First-principles data

- PdTe2Br6 [P-1], at 6 GPa: HSE06+D3(BJ) mean electron mass 0.45 electron masses
- Mg2Hg3Zn2S7 [R3m]: r2SCAN energy of formation -0.81 eV per atom
- SnPbGe6Se6Te2 [Pm]: MACE-MPA-0 (machine-learned potential) energy of formation -0.25 eV per atom
- PdCu2Te6 [P-31m], (0001) biaxial strain, ε = +0.5%: PBEsol+DMFT largest lasting moment of a d shell in the paramagnet 0.013 μB, largest instantaneous moment of a d shell 0.811 μB, mass enhancement of the quasiparticles 1.005
- Ni2AgCu6Sn3 [Imm2], at 20 GPa: r2SCAN lattice constant a 3.746 Å, lattice constant b 3.749 Å, lattice constant c 21.67 Å, density 10.51 g/cm³, mean distance to the nearest neighbour 2.574 Å
- TiSiO4 [Pmmm], (001) biaxial strain, ε = -3%: LDA calculated smallest direct gap 1.198 eV
- Sc3Sb2Te [C2/m], ordered C2/m structure: r2SCAN density 5.475 g/cm³, mean distance to the nearest neighbour 2.920 Å, lattice constant a 7.210 Å, lattice constant b 12.51 Å, lattice constant c 7.216 Å, β of the conventional cell 109.4 °
- Y3Ga2SiGe [Cm]: HSE06 (remark: without LO-TO splitting) top optical phonon 331 cm⁻¹
- TiVGe2 [Pmm2], (100) biaxial strain, ε = +1.5%: r2SCAN lattice constant a 2.873 Å, lattice constant b 4.163 Å, lattice constant c 5.118 Å, density 6.620 g/cm³, mean distance to the nearest neighbour 2.666 Å, shortest distance from V to its first shell of neighbours 2.655 Å
- CoNiAl2 [Pmma], (010) biaxial strain, ε = +1%: r2SCAN lattice constant a 4.081 Å, lattice constant b 2.782 Å, lattice constant c 8.180 Å, density 6.136 g/cm³, mean distance to the nearest neighbour 2.458 Å, shortest distance from Co to its first shell of neighbours 2.450 Å
- Cs2NaInBr6 [Fm-3m]: WC (remark: doubtful) hole mass (harmonic mean over directions) 1.201 m_e
- Pb3SnSe4 [I-42m], lattice parameters set to Cd3SnSe4 values: PBEsol density of states within about 0.2 eV of the Fermi level 0.427 states/eV per atom
- Ba3ZrTiRuO9 [Amm2], lattice parameters set to Sr3ZrTiRuO9 values: PBEsol density of states within about 0.4 eV of the Fermi level 0.270 states/eV per atom
- Hg3ZnTe4 [Pc]: mBJ hole mass (harmonic mean over directions) 0.118 m_e
- Hf5ZrAlAs2 [Amm2]: r2SCAN lattice constant a 3.848 Å, lattice constant b 12.62 Å, lattice constant c 7.272 Å, density 10.91 g/cm³, mean distance to the nearest neighbour 2.771 Å
- NaHSe [P4/nmm]: HSE06+D3 (remark: doubtful: two programs disagree under rev-vdW-DF2) lattice constant c 4.228 Å